Calculated properties

IrPt [P4/mmm]; DFT (PBEsol); V/N: 14.5 Å³ per atom